BiSbSeTe2 in C2/m, no. 12, two-dimensional structure, 1 layer by r2SCAN+D3(BJ) => mean NN distance 2.962 Å, z_max − z_min of the atomic positions 7.163 Å, lattice constant a 4.234 Å, b 7.354 Å
Ti2HfCN2 in P-3m1, no. 164, Zr incorporated on the Hf sublattice (Zr_{Hf}), 1 in 4 by PBEsol => density of electronic states g(E) within roughly 0.4 eV on either side of the Fermi level 0.328 states/eV per atom